Computed values

formula; case; method; remark; result
bare anatase TiO2(101) slab; ordered monolayer of the alcohol C10H5F17O (R-OH → RO* + H*, R = 1H,1H,2H,2H-perfluorodecyl, H* on a surface anion); r2SCAN+rVV10 on rev-vdW-DF2 geometries; "this kind of calculation missed its lab check; at one density or more, protons moved, so the layer isn't quite the equation's product"; packing density with the lowest energy per molecule (out of 2.07, 2.58 and 3.45) 2.58 molecules/nm²
bare Re(0001) surface; ordered monolayer of the carboxylic acid C11H5F17O2 (R-COOH → RCOO* + ½ H2, R = 1H,1H,2H,2H-perfluorodecyl); BEEF-vdW on rev-vdW-DF2 geometries; this kind of calculation missed its lab check; packing density with the lowest energy per molecule (out of 2.54, 3.05 and 3.81) 3.05 molecules/nm²
bare Al(111) surface; ordered monolayer of the carboxylic acid C13H26O2 (R-COOH → RCOO* + ½ H2, R = dodecyl); BEEF-vdW on rev-vdW-DF2 geometries; this kind of calculation missed its lab check; packing density with the lowest energy per molecule (out of 3.63, 4.15 and 4.84) 4.15 molecules/nm²
α-quartz SiO2(0001) slab with a geminal hydroxyl coverage of 9.7 OH/nm²; ordered monolayer of the aminosilane C10H12F5NSi (O-H* + R-SiMe2(NMe2) → O-SiMe2R* + HNMe2, R = pentafluorophenyl); r2SCAN+rVV10 on rev-vdW-DF2 geometries; "this kind of calculation missed its lab check; at one density or more, includes a rearrangement of the surface"; packing density with the lowest energy per molecule (out of 1.95, 2.44 and 3.25) 1.95 molecules/nm²
unfunctionalized TiN(100); ordered monolayer of the phosphonic acid C6H2F5O3P (R-PO(OH)2 → RPO3H* + ½ H2, R = pentafluorophenyl); r2SCAN+rVV10 on rev-vdW-DF2 geometries; this kind of calculation missed its lab check; packing density with the lowest energy per molecule (out of 2.8, 3.2 and 3.74) 3.74 molecules/nm²
(001) face of bare monoclinic ZrO2; ordered monolayer of the alcohol C10H5F17O (R-OH → RO* + H*, R = 1H,1H,2H,2H-perfluorodecyl, H* on a surface anion); BEEF-vdW on rev-vdW-DF2 geometries; "this kind of calculation missed its lab check; at one density or more, the reference surface relaxed to a lower form"; packing density with the lowest energy per molecule (out of 1.86, 2.48 and 3.73) 1.86 molecules/nm²
unfunctionalized AlN(10-10); ordered monolayer of the phosphonic acid C11H23O3P (R-PO(OH)2 → RPO3H* + H*, R = undec-10-enyl, H* on a surface anion); BEEF-vdW on rev-vdW-DF2 geometries; "this kind of calculation missed its lab check; at one density or more, protons moved, so the layer isn't quite the equation's product; at one density or more, the molecules pull a cation off the surface, and may etch it"; packing density with the lowest energy per molecule (out of 2.59, 3.24 and 4.32) 3.24 molecules/nm²
unfunctionalized ZrN(100); ordered monolayer of the thiol C18H38S (R-SH → RS* + ½ H2, R = octadecyl); optB88-vdW on rev-vdW-DF2 geometries; this kind of calculation missed its lab check; packing density with the lowest energy per molecule (out of 3.18, 3.82 and 4.77) 3.82 molecules/nm²